r2SCAN+rVV10 predicts that the reaction CoCp(CO)2 → Co(C5H5)(CO)* + CO (CoCp(CO)2 = dicarbonyl(cyclopentadienyl)cobalt) on methylated amorphous SiO2 with 2.8 Si-CH3/nm² and 1.4 OH/nm² (model of SiOCH) (1.45 nm² cell) (remark: one patch of a glass that a learned potential made; the slab may have a lower form) has a dTS(Co–O) of the bond formed in the reaction of 2.05 angstrom, a dTS(Co–C) of the bond cleaved in the reaction of 2.36 angstrom and a lower bound for the imaginary normal-mode frequency of the first-order saddle point of 86 cm-1.